Calculated properties

At the r²SCAN+rVV10 level, the reaction WF4* → WF3* + F* (further dissociation; following WF6 → WF5* + F* and then WF5* → WF4* + F*; the grafted W is bonded to four W of the surface) on pristine W(110) surface (1.13 nm² slab cell) shows a TS bond length of the W–F bond that is cleaved of 2.45 Å and a lower bound on ν_imag at the transition state of 220 1/cm.
According to r²SCAN+rVV10, the etch step *W + *NH2 + HF(g) → *W-F + NH3(g) (HF turning NH2 into NH3; once the site has reacted with 2 HF) on bare tetragonal W2N(001), of the β-Mo2N type (lateral cell area of 1.46 nm²) (remark: the surface is metastable, as it has a lower form) has a r(W-F) at the TS, bond formed of 2.25 Å, a r(N-H) at the TS, bond formed of 1.51 Å, a F-H separation at the saddle point (bond broken in the reaction) of 1.05 Å, a N–W distance at the saddle point, shorter of two bonds broken by the reaction of 2.17 Å, a N-W interatomic distance at the saddle point, longer of two bonds the reaction breaks of 2.51 Å and a minimum possible magnitude of the TS imaginary frequency of 373 1/cm.